Simulation summary

Q: What does r2SCAN give for a neutral Si vacancy (site 1 of 2) in Ge3Si2 (I-4m2) (30-atom cell)?
A: The average outward movement of the atoms coordinating the defect site is -0.150 angstrom and the maximum host-atom displacement Δr_max is 0.194 angstrom.

Task: estimate the r2SCAN result for a neutral Ba vacancy (site 2 of 2) in Ba3ScNb2O9 (P-3m1) (45-atom cell).
Answer: average outward movement of the atoms coordinating the defect site 0.076 angstrom and maximum host-atom displacement Δr_max 0.088 angstrom

Task: estimate the r2SCAN result for a neutral missing O atom (V_O) (site 2 of 2) in trigonal MgCO3 (P321, #150) (45-atom host supercell).
Answer: average outward movement of the atoms coordinating the defect site -0.195 angstrom and maximum host-atom displacement Δr_max 0.231 angstrom

Task: estimate the r2SCAN result for a neutral Cu vacancy in KCuF3 (Pm-3m) (40-atom cell).
Answer: average outward movement of the atoms coordinating the defect site 0.196 angstrom and maximum host-atom displacement Δr_max 0.196 angstrom

Task: estimate the r2SCAN result for a neutral N vacancy (next to 3 Nb and 3 Ti) in TiNb3C2N2 (R3m) (32-atom cell).
Answer: average outward movement of the atoms coordinating the defect site 0.043 angstrom and maximum host-atom displacement Δr_max 0.077 angstrom

Task: estimate the r2SCAN result for a neutral Rb vacancy in Rb2MgZnF6 (P4/mmm) (30-atom cell).
Answer: average outward movement of the atoms coordinating the defect site 0.045 angstrom and maximum host-atom displacement Δr_max 0.067 angstrom

Q: What does r2SCAN give for a neutral missing Ag atom (V_Ag) (next to 3 Ag, 8 Ca and 3 Rh) in rhombohedral Ca4RhAg3 (R-3m, #166) (32-atom host supercell)?
A: The average outward movement of the atoms coordinating the defect site is -0.004 angstrom and the maximum host-atom displacement Δr_max is 0.174 angstrom.

Task: estimate the r2SCAN result for a neutral Ir-on-Mn antisite in NbMnRuIr (F-43m) (32-atom cell).
Answer: average outward movement of the atoms coordinating the defect site 0.060 angstrom and maximum host-atom displacement Δr_max 0.242 angstrom

Task: estimate the r2SCAN result for a neutral missing Ga atom (V_Ga) in hexagonal BaAu3Ga2 (P6/mmm, #191) (36-atom host supercell).
Answer: average outward movement of the atoms coordinating the defect site -0.069 angstrom and maximum host-atom displacement Δr_max 0.096 angstrom

Task: estimate the PBEsol result for a neutral S vacancy (6-fold site) in Nb6SnS8 (P-3) (30-atom cell).
Answer: average outward movement of the atoms coordinating the defect site 0.018 angstrom and maximum host-atom displacement Δr_max 0.779 angstrom

Task: estimate the r2SCAN result for a neutral missing Cd atom (V_Cd) (site 1 of 2) in tetragonal Cd4SnS5 (I4/mmm, #139) (50-atom host supercell).
Answer: average outward movement of the atoms coordinating the defect site 0.152 angstrom and maximum host-atom displacement Δr_max 0.193 angstrom

Q: What does r2SCAN give for neutral Zr on the Al site (Zr_Al) (site 2 of 2) in tetragonal Hf12ZrAl3 (P4/mmm, #123) (32-atom host supercell)?
A: The average outward movement of the atoms coordinating the defect site is 0.035 angstrom and the maximum host-atom displacement Δr_max is 0.082 angstrom.

Q: What does r2SCAN give for neutral Te on the As site (Te_As) in tetragonal CuIn2AsTe2 (I-4m2, #119) (30-atom host supercell)?
A: The average outward movement of the atoms coordinating the defect site is 0.242 angstrom and the maximum host-atom displacement Δr_max is 0.242 angstrom.

Task: estimate the PBEsol result for a neutral Ge vacancy (next to 3 Co and 7 Ni) in CoNiGe (Pmc21) (24-atom cell).
Answer: average outward movement of the atoms coordinating the defect site -0.093 angstrom and maximum host-atom displacement Δr_max 0.608 angstrom

Task: estimate the r2SCAN result for a neutral Cu vacancy in LaCu2Ga3 (P6/mmm) (36-atom cell).
Answer: average outward movement of the atoms coordinating the defect site -0.042 angstrom and maximum host-atom displacement Δr_max 0.065 angstrom

Task: estimate the PBEsol result for a neutral missing Zr atom (V_Zr) in tetragonal ZrCo4P2 (P42/mnm, #136) (28-atom host supercell).
Answer: average outward movement of the atoms coordinating the defect site -0.020 angstrom and maximum host-atom displacement Δr_max 0.187 angstrom